Simulation summary

Compound	Space group	Theory	TCR at room temperature [% per K]	Electrical resistivity at 77 K [μΩ·cm]	Electrical resistivity ρ at room temperature of a 8 nm wire oriented along the most favourable of the three axes [μΩ·cm]	Current-weighted average electron MFP ⟨ℓ⟩ at room temperature [nm]	Drude momentum relaxation time at room temperature [fs]	Wiedemann–Franz electronic thermal conductivity at room temperature [W/m-K]
PtMo	Pmma, orthorhombic	PBEsol with spin–orbit coupling	0.37	3.1	22	4.8	8.8	31
Zn2IrNi	P4/mmm, tetragonal	PBEsol with spin–orbit coupling	0.35	1.1	19	23	31	120
η-Sn4Au	Ccce, orthorhombic	PBEsol with spin–orbit coupling	0.34	6.9	43	5.4	5.8	24
Y3IrPt2Sn3	P-62m	r²SCAN	0.35	3.7	20	10	18	36
Sn2Sc4CN	P-3m1, trigonal	PBEsol with spin–orbit coupling	0.38	3.0	22	9.7	14	38
SnSc3B	Pm-3m, cubic	PBEsol with spin–orbit coupling	0.41	6.8	120	9.6	31	12
DyPdGa	Pnma	r²SCAN	0.34	9.2	49	3.9	7.4	17
GaPt2Ca2	C2/c, monoclinic	r²SCAN	0.35	7.3	56	14	19	18
Zn2Er	Imma, orthorhombic	r²SCAN	0.35	5.5	32	5.8	9.1	26
Hf3C2N	Immm	r²SCAN	0.48	1.0	19	13	13	65
Th3P4-type La3Te4	-	r²SCAN	0.34	57	290	1.3	4.6	2.8
SrAu5	P6/mmm	PBEsol with spin–orbit coupling	0.34	3.6	19	10	12	46
Cu4LaP3	P4/nmm, tetragonal	r²SCAN	0.37	4.5	54	11	18	24
LaRhBN	P4/nmm	r²SCAN	0.43	2.0	45	13	18	41
GaSmSb2	C2221, orthorhombic	r²SCAN	0.35	8.0	61	10	11	18
Zr2CSb	P63/mmc, hexagonal	r²SCAN	0.38	4.1	38	5.0	7.6	27